Compound & Symmetry & Case & Functional & Remark & Result \\
\hline
amorphous oxide with a metal composition of In:Ga:Zn = 1:4:1 & - & Ga atom (bonded to 4 O; 3.91 Å from the defect) at an O vacancy holding two H (charge +2; as one H on metal and a hydroxyl; the missing O was bonded to 2 Ga and 1 Zn; nearest metals Ga at 1.9 Å, Ga at 2.2 Å, Zn at 2.6 Å, Ga at 3.0 Å and Ga at 3.6 Å) & LAK on r²SCAN geometries & such values missed their lab check; a learned potential made the glass & ⁷¹Ga quadrupole coupling C_Q (eQV_zz/h) 17.0 MHz \\
Ta_Sc at the Σ5 (310)[001] STGB in L1₂ Al₃Sc & - & solute swapped for a Sc atom 2.2 Å from the plane of the boundary, one per 1.06 nm² of boundary area & r²SCAN & not checked against measurements & energy change on moving the solute from a substitutional site in bulk Al₃Sc to the segregation site -0.02 eV \\
InGaZnO₄ & P2/m & complex formed by an In monovacancy and Al on the Zn site, ordered-cation cell, In site, coordination number 6 (O), d_avg = 2.19 Å, M = 2 μB (q = 0), M = 1 μB (q = -1) & HSE & one charge is never the lowest (negative U); the same atoms are lower as another defect; the spin is unsure & trap level Et − Ev (-/0) 0.76 eV; trap depth Ec − Et (-/0) 2.26 eV \\
Ru & P6₃/mmc & H_i–S_Ru defect pair, 96-site supercell, pair distance 2.17 Å, no shared host neighbors, H coordinated to 3 Ru & r²SCAN & not checked against measurements & binding energy (positive for attraction) 0.061 eV \\
Ir(111), with a quarter layer of O in fcc hollows (2×2) & - & C atom (bonded to 3 H and C; C-C 1.53 Å) of intact adsorbed tBuNH2, coverage 0.98 per nm² & r²SCAN on r²SCAN+rVV10 geometries & the hole is probably overscreened in this small cell & final-state partial charge on C from Bader analysis, including the charge of the core hole -1.12 e; Bader electrons gained by the adsorbate upon core-hole creation (overestimates the charge transfer) 0.30 \\
HfZrO₄ & Pc & Ag on the Hf site, total spin moment of 0 μB in the -1 charge state and 1 μB in the -2 charge state & HSE & such energies were too low in their lab check & Eem for electron capture at q = -1 (vertical, if radiative) 2.70 eV; E_abs for electron photoemission to the conduction band from q = -2 (vertical) 4.85 eV \\
amorphous oxide with a metal composition of In:Ga:Zn = 5:1:6 & - & O atom (bonded to 2 In and 2 Zn; to 3 In and 1 Zn without the defect; 3.22 Å from the defect) at interstitial H (charge -1; as a hydroxyl; nearest metals Zn at 2.3 Å, Zn at 2.4 Å, Zn at 2.5 Å, In at 2.9 Å and Zn at 2.9 Å) & LAK on r²SCAN geometries & such values missed their lab check; a learned potential made the glass; it may ionize in a larger cell; metals trap two of the electrons, and in HSE06 such forms are almost never as stable as charge +1; includes a lasting rearrangement of the glass & ¹⁷O quadrupole coupling C_Q (eQV_zz/h) -2.44 MHz \\
reconstruction of the clean β-phase Si₃N₄ (0001) face, with 2.0 N removed per nm² and 3 Br put in place of each & - & reaction N(surface) + 3 HBr(g) → 3 Br(surface) + NH3(g), simulation cell with a 1.50 nm² cross-section parallel to the surface & rev-vdW-DF2//r²SCAN+rVV10 & not checked against measurements; a rebuilt layer, which a real surface needn't reach; its edge-sharing tetrahedra may be unusually reactive & mean reaction energy between zero coverage and this coverage -6.85 eV; mean ΔE_rxn from 1.3 nm⁻² up to this coverage -7.46 eV \\